Compound & Symmetry & Case & Functional & Remark & Result \\
\hline
Ta$_{3}$Nb$_{2}$Ru$_{3}$ & Cmmm & - & r2SCAN-L & doubtful: it includes the strain energy of another functional's geometry & E$_{f}$ -0.27 eV atom⁻¹ \\
RuZn & Pm-3m & - & vdW-DF-cx+SOC & - & theoretical E$_{gap}$ 0.00 eV \\
Zn2SnAs3 & Cm & Imm2 order & DFT-HSE06 & - & density of states within about 0.4 eV of the Fermi energy 0.350 states/eV per atom \\
Mg3S2Se & Cc & - & TM & - & E$_{f}$ -1.39 eV atom⁻¹ \\
Ag$_{3}$BiSe$_{4}$ & Pc & - & DFT-PBEsol & - & E$_{f}$ -0.01 eV atom⁻¹ \\
ZrSn2S4Se2 & Cm & - & PET-OMat-S+D3(BJ) (machine-learned potential) & without LO-TO splitting & highest-frequency Γ mode without LO–TO splitting 320 cm⁻¹ \\
C$_{17}$H$_{15}$NO$_{4}$ & P1 & -1% biaxial strain in the (001) plane & B3LYP & - & theoretical lowest direct band-gap energy E$_{dir}$ 3.707 eV \\
InAlTe$_{2}$ & R$\bar{3}$m & - & DFT-PBEsol & - & elastic stiffness c13 31.53 GPa; elastic stiffness c33 41.17 GPa; elastic stiffness c44 24.61 GPa; VRH Poisson's ratio 0.303; speed of sound (longitudinal, polycrystalline) 3.269 km/s; aggregate shear-wave velocity V$_{S}$ 1.738 km/s \\
Pb3Sn2Se5 & I4/mmm & +0.5% biaxial strain in the (001) plane & vdW-DF2 & - & energy relative to the unstrained structure 0.486 meV atom⁻¹; mean in-plane stress (negative in compression) 0.505 GPa \\
Dy2FeRu3Si4 & C222 & - & TASK & - & density of states within about 0.2 eV of the Fermi energy 1.317 states/eV per atom; DOS spin polarization near E$_{F}$ -69.91 %; maximum local spin moment 4.693 μ_B \\
Hf$_{5}$Al$_{2}$N$_{3}$ & R$\bar{3}$m & - & DFT-r2SCAN & - & average volume per atom 14.8 Å³ per atom \\
Ge4SSeTe2 & Fmm2 & - & PET-MAD-S 1.6 (machine-learned potential) & - & lowest zone-center optical phonon frequency (negative if imaginary) -110.6 cm⁻¹ \\